Within PBEsol, the band of the rock of CH3 bonded to C (the lower in wavenumber of 2 such; 2 modes per cell) at the reacting site after the step O-H* + Hf(MeCp)2Me(OMe) → O-Hf(MeCp)2(OMe)* + CH4 on (101)-oriented alpha-cristobalite SiO<sub>2</sub> with 4.9 Q3 Si-OH surface sites per nm² (1.6 nm² supercell) (remark: not checked against measurements; the product may have lower forms) is found to have an absolute IR intensity A per cell (E-field perpendicular to the surface) of 0.4 km/mol.
Within PBEsol, the band of the scissor of NH2 bonded to Si (3 modes per cell) at the reacting site after the step N-H* + SiMe3(NMe2) → N-SiMe2(NMe2)* + CH4 on β-Si3N4(0001) with 6.0 NH2 and 6.0 NH per nm² (1.5 nm² cell) (remark: not checked against measurements; the product may have lower forms; rough, from few k-points) is found to have an in-plane IR intensity per cell (x + y) of 23 km/mol.
Within rev-vdW-DF2, the band of the rock of CH3 bonded to N (the 3rd highest in wavenumber of 3 such; 2 modes per cell) at the reacting site after the step SiMe3(NMe2) → SiMe3* + NMe2* on adsorbate-free Si(100) with tilted dimers in a p(2×2) arrangement (1.2 nm² supercell) (remark: not checked against measurements; the product may have lower forms) is found to have an absolute IR intensity A per cell (E-field perpendicular to the surface) of 0.8 km/mol.
Within PBEsol, the band of the antisymmetric Al-O stretch of OH bonded to two Al (mixed with the skeletal bend at Al bonded to six O; bend of OH bonded to two Al; one mode per cell) at the reacting site after the step O-H* + O-HfCl3* → (O)2HfCl2* + HCl (earlier: HfCl4 binds at O-H and loses Cl as HCl) on α-Al<sub>2</sub>O<sub>3</sub>(0001) (hydroxylated, bridging OH: 15.3 nm⁻²) (1.4 nm² supercell) (remark: not checked against measurements; the product may have lower forms; less sure, as it couples to atoms that were held; rough, from few k-points) is found to have an in-plane IR intensity per cell (x + y) of 670 km/mol.
Within PBEsol, the band of the bend of OH bonded to two Hf (the higher in wavenumber of 2 such; 4 modes per cell) on aminated monoclinic HfO2(001), with 3.8 bridging NH2 and 3.8 bridging OH per nm² (1.1 nm² supercell) (remark: not checked against measurements) is found to have an absolute IR intensity A per cell (E-field perpendicular to the surface) of 1.8 km/mol.
Within rev-vdW-DF2, the band of the Si-H stretch of SiH2 bonded to C and Ge (2 modes per cell) at the reacting site after the step SiH3CH3(g) → SiH2CH3* + H* (at two bonded surface atoms (bare Ge and bare Ge)) on otherwise H-terminated Ge(110) (1.4 nm² supercell) (remark: not checked against measurements; the product may have lower forms) is found to have an absolute IR intensity A per cell (E-field perpendicular to the surface) of 3.8 km/mol.
The band of the Al-N stretch of NH2 bonded to Al (mixed with the motion of the slab's own bonds; one mode per cell) at the reacting site after the step N-H* + MoO2Cl2 → N-MoO2Cl* + HCl on AlN(10-10) with all Al on-top sites singly occupied by NH<sub>2</sub> and all N on-top sites by H (0.9 nm² supercell) was studied in PBEsol (remark: not checked against measurements; the product may have lower forms; rough, from few k-points), where its in-plane IR intensity per cell (x + y) equals 25 km/mol.
Within PBEsol, the band of the bend of OH bonded to three Mg and Mo (the higher in wavenumber of 2 such; one mode per cell) at the reacting site after the step O-H* + MoO2Cl2 → O-MoO2Cl* + HCl on hydroxylated MgO(111), with 13.1 bridging OH per nm² (0.9 nm² cell) (remark: not checked against measurements; the product may have lower forms; rough, from few k-points) is found to have an in-plane IR intensity per cell (x + y) of 43 km/mol.
The band of the in-plane vibration of H bonded to three Mo (mixed with the up-and-down vibration of H bonded to three Mo; 2 modes per cell) at the reacting site after the step EtSH → SEt* + H* (EtSH dissociates at a bond to H) on bare Mo(110) surface (1.1 nm² supercell) was studied in rev-vdW-DF2 (remark: not checked against measurements; the product may have lower forms), where its absolute IR intensity A per cell (E-field perpendicular to the surface) equals 0.2 km/mol.
The band of the antisymmetric C-H stretch of CH3 bonded to Si (6 modes per cell) at the reacting site after the step O-H* + SiMe3(NMe2) → O-SiMe3* + HNMe2 on (0001) face of 4H-SiC with each surface silicon capped by a single OH group (1.0 nm² supercell) was studied in PBEsol (remark: not checked against measurements; an idealized termination; the product may have lower forms), where its absolute IR intensity A per cell (E-field perpendicular to the surface) equals 4.4 km/mol.